DFT results

- Sn₃N₄ [I4̄3d, no. 220]: PBEsol+D3 mean atomic volume 14 Å3/atom
- Al, uniaxially strained by +2% along [111], zero transverse strain: DFT-PBEsol mean distance to the closest neighbouring atom 2.839 Å, distance from aluminum to the closest atom in its first coordination shell 2.839 Å, longest Al–neighbour distance in the first coordination sphere 2.877 Å
- In₄P₃N [P4̄3m, no. 215]: SevenNet-l3i5 (machine-learned potential) G_VRH 27.28 GPa, Hill Young's modulus EH 71.11 GPa, single-crystal elastic constant C11 86.18 GPa, single-crystal elastic constant C12 47.41 GPa, single-crystal elastic constant C44 34.29 GPa, isotropic Poisson ratio (VRH) 0.304
- SnMgO₃ [R3m, no. 160]: DFT (r2SCAN) (remark: doubtful: the cell is unstable against strain in DFT) single-crystal elastic constant C11 231.0 GPa, single-crystal elastic constant C12 111.1 GPa, single-crystal elastic constant C13 75.37 GPa, single-crystal elastic constant C33 215.7 GPa, single-crystal elastic constant C44 -34.48 GPa
- rutile TiO2 [P42/mnm], +1.2% uniaxial strain along [001]: GW (G₀W₀@PBE) calculated minimum direct energy gap 3.002 eV; vs expt.: unstrained TiO2 (rutile, P42/mnm): smallest direct gap = 3.2 eV
- half-Heusler MnNiSb [F4̄3m, no. 216]: DFT-PBEsol lattice parameter a 5.817 Å, ρ 7.942 g/cm3, mean distance to the closest neighbouring atom 2.519 Å; vs expt.: a = 5.93 Å (half-Heusler), density = 7530 kg/m³ (C1_b half-Heusler)
- GaN [P6₃/mmc, no. 194]: SCAN total energy per atom referenced to the wurtzite (B4) structure 609.7 meV per atom
- CuAgS [Cmcm, no. 63], ε_biax = +3% in the (001) plane, all other strains zero: PET-OMat-S (machine-learned potential) lowest zone-center optical phonon frequency (negative if imaginary) 37.83 cm-1